Mo$_{3}$TiTe$_{8}$ [P$\bar{6}$m2], neutral $\mathrm{Ti_{i}}$ center, supercell size: 36 atoms; HSE12s; mean density of states in a window of roughly ±0.4 eV centred on E$_{F}$ 0.137 states/eV per atom
orthorhombic MgSiN$_{2}$, $\mathrm{Ca_{Mg}}$ center, 1 out of 8; DFT (LDA); theoretical largest spacing between adjacent energy levels near the Fermi level 3.979 eV; theoretical HOMO-LUMO energy gap ΔE$_{HL}$ 3.979 eV; vs lab value: undoped MgSiN2 (Pna21): band gap = 5.6 eV (X-ray emission and absorption)
Ga$_{2}$Zr$_{5}$HfO$_{2}$ [Amm2]; DFT-r2SCAN; cell volume per atom 16.8 A^3/atom
Zn$_{4}$Au$_{2}$Zr$_{3}$, (001)-oriented film, t$_{film}$ ≈ 14 Å, surface ∥ parent {10-11}_hex, Hg replacing the outermost Zn; HSE12s; theoretical VBM–CBM gap 0.00 eV
(11$\bar{2}$0) BiZnFr surface [P$\bar{6}$m2], 4.7 Å slab; DFT-r2SCAN; specific surface energy 0.24 J/m2
Sc$_{3}$SiSe, (100)-oriented film, slab thickness of about 15 Å, indexed in the ordered cell, Sc atoms nearest the surface replaced with Y; DFT-PBEsol; theoretical VBM–CBM gap 0.00 eV
Ni$_{3}$Pt$_{3}$TiHf [Fmmm]; DFT-PBEsol; enthalpy of mixing ΔH$_{mix}$ from the Pmmm end members Ti$_{2}$Pt$_{3}$Ni$_{3}$ and Hf$_{2}$Pt$_{3}$Ni$_{3}$ 9.837 meV/atom
WSrO$_{4}$ [P2/c]; DFT (LDA); theoretical VBM–CBM gap 3.18 eV
(11$\bar{2}$0) PtSrO$_{3}$ surface [R$\bar{3}$], 8.3 Å slab; DFT-r2SCAN; specific surface energy 1.06 J/m2
ScNiF5 [C2/c], neutral Ni-on-Sc antisite, 28-atom cell, from the pure elements; DFT-r2SCAN (remark: not the ground state); formation energy E$_{f}$ 9.49 eV
Sn$_{2}$AuPdNi$_{8}$ [P$\bar{1}$]; DFT-PBEsol; cell volume per atom 12.7 A^3/atom
(101) AuIr$_{2}$Si$_{2}$ surface [I4/mmm], 10.4 Å slab; r2SCAN+SOC (remark: doubtful: it includes the strain energy of another functional's geometry); specific surface energy 2.09 J/m2
Lu$_{4}$Sr$_{3}$O$_{9}$ [R3], $\mathrm{Ti_{Lu}}$ center (site 3 of 4), 1 out of 8; r2SCAN+rVV10; theoretical largest spacing between adjacent energy levels near the Fermi level 3.033 eV; theoretical HOMO-LUMO energy gap ΔE$_{HL}$ 0.793 eV
Ta4W3Mo4 [C2/m], (110) surface, 8.9 Å film; SG4 (remark: doubtful: it includes the strain energy of another functional's geometry); specific surface energy 3.39 J/m2
Tl2CuAsO4 [P21], neutral Tl vacancy (3-fold site), 32-atom cell; DFT-r2SCAN; net spin magnetization integrated over the cell 1 Bohr magnetons; largest atomic spin magnetic moment 0.256 Bohr magnetons
(100) NiRuScSi$_{2}$ surface [I$\bar{4}$m2], 5.8 Å slab; DFT-HSE06; mean density of states in a window of roughly ±0.2 eV centred on E$_{F}$ 0.459 states/eV per atom